Simulation summary

- In2GaAlSb4 [R3m], neutral In-on-Ga antisite, 32-atom cell, from the pure elements: PET-MAD-S 1.6 (machine-learned potential) formation energy E_f -0.05 eV
- vacancy-ordered double perovskite WRb₂Cl₆, neutral Rb self-interstitial (Rbᵢ), pure-element reservoirs, 36-atom supercell: PBEsol formation energy E_f 0.21 eV
- hexagonal Nb₃ZrB₈ [P6/mmm, hexagonal], neutral B-site vacancy (V_{B}) (site 1 of 2), pure-element reservoirs, 24-atom supercell: PET-MAD-S 1.6 (machine-learned potential) formation energy E_f 1.22 eV
- dhcp palladium, neutral Pd vacancy (V_{Pd}) (site 1 of 2), pure-element reservoirs, 36-atom supercell: EAM (force field) formation energy E_f 1.47 eV
- trigonal PtSnSe₄ [P-3m1, trigonal], neutral Pt self-interstitial (Ptᵢ), pure-element reservoirs, 24-atom supercell: PBE+D3(BJ) formation energy E_f 0.99 eV
- orthorhombic ZrHf₃N₄ [Pmmm, orthorhombic], neutral interstitial C (Cᵢ), pure-element reservoirs, 32-atom supercell: r2SCAN (remark: doubtful) formation energy E_f 4.08 eV
- epsilon-dititanium nitride, neutral interstitial H (Hᵢ), Ti-rich environment, 24 atoms per supercell: PBE formation energy E_f -0.49 eV
- rhombohedral HfTiCN [R3m, rhombohedral], neutral Ti-site vacancy (V_{Ti}), pure-element reservoirs, 28-atom supercell: optB88-vdW (remark: doubtful: it includes the strain energy of another functional's geometry) formation energy E_f 5.44 eV
- orthorhombic Hf₂SrBaO₆ [Cmmm, orthorhombic], neutral Sr self-interstitial (Srᵢ), pure-element reservoirs, 30-atom supercell: r2SCAN+D3(BJ)-ATM (remark: doubtful: it includes the strain energy of another functional's geometry) formation energy E_f 6.58 eV
- tetragonal HZO (HfZrO₄) [P-4m2, tetragonal], neutral Zr self-interstitial (Zrᵢ), in-plane strain: -1% biaxial, plane: (001), cell size: 24 atoms, μ_i = μ_i(pure element): LDA (remark: doubtful: it includes the strain energy of another functional's geometry) formation energy E_f 2.84 eV
- MgCaO2 [R-3m], neutral Mg vacancy, 28-atom cell, from the pure elements: PBEsol formation energy E_f 8.16 eV
- tetragonal SnSi₄C₅ [I-4, tetragonal], neutral C-on-Si antisite defect (C_{Si}), pure-element reservoirs, 40-atom supercell: PBE (remark: doubtful: it includes the strain energy of another functional's geometry) formation energy E_f 3.21 eV
- SnPb3SSe2Te [Pmmm], neutral Se vacancy, 32-atom cell, from the pure elements: rSCAN (remark: doubtful: it includes the strain energy of another functional's geometry) formation energy E_f 2.29 eV
- monoclinic Ti₃ZrSi₄ [Pm, monoclinic], neutral Si-site vacancy (V_{Si}) (site 2 of 4), pure-element reservoirs, 32-atom supercell: PBE formation energy E_f 2.59 eV
- monoclinic FePt [C2/m, monoclinic], neutral Fe-site vacancy (V_{Fe}), Fe-rich environment, 32 atoms per supercell: PBE formation energy E_f 1.35 eV
- Co3O4 [Fd-3m], neutral Co vacancy (4-fold site), 28-atom cell, O-rich: vdW-DF (remark: not the ground state; doubtful: it includes the strain energy of another functional's geometry) formation energy E_f -1.40 eV
- hexagonal MoSeTe [P-6m2, hexagonal], neutral Se-on-Mo antisite defect (Se_{Mo}) (next to 6 Se), pure-element reservoirs, 24-atom supercell: PBE+D3(BJ) formation energy E_f 4.33 eV
- trigonal Mo₂S₂SeTe [P3m1, trigonal], neutral Se-site vacancy (V_{Se}), pure-element reservoirs, 24-atom supercell: PBE+D3(BJ) formation energy E_f 3.12 eV
- rhombohedral Zn₂Mg₃O₅ [R-3m, rhombohedral], neutral interstitial Li (Liᵢ), pure-element reservoirs, 40-atom supercell: PBEsol formation energy E_f 2.58 eV
- B32 lithium aluminide, neutral Li self-interstitial (Liᵢ), Al-rich environment, 32 atoms per supercell: optB88-vdW (remark: doubtful: it includes the strain energy of another functional's geometry) formation energy E_f 2.47 eV
- hexagonal Mo₂SeTe₃ [P-6m2, hexagonal], neutral Mo-site vacancy (V_{Mo}) (site 1 of 3), pure-element reservoirs, 36-atom supercell: vdW-DF (remark: doubtful: it includes the strain energy of another functional's geometry) formation energy E_f 2.48 eV
- orthorhombic Sn₃GeO₈ [Pmmm, orthorhombic], neutral Sn-site vacancy (V_{Sn}) (site 3 of 3), pure-element reservoirs, 24-atom supercell: PBEsol formation energy E_f 12.33 eV
- rhombohedral Zr₂Hf₃N₅ [R-3m, rhombohedral], neutral N-site vacancy (V_{N}) (next to 6 Zr), pure-element reservoirs, 30-atom supercell: PBE formation energy E_f 3.03 eV
- B3 zinc oxide, neutral Zn self-interstitial (Znᵢ), Zn-rich environment, 32 atoms per supercell: LDA (remark: doubtful: it includes the strain energy of another functional's geometry) formation energy E_f 2.09 eV